Computed values

Ni2AlO4 (I41/amd), Zn substituting for Al, 1 in 4 by HSE06 → spin polarisation in the vicinity of the Fermi level 100 %, net spin magnetic moment per cell 11 μB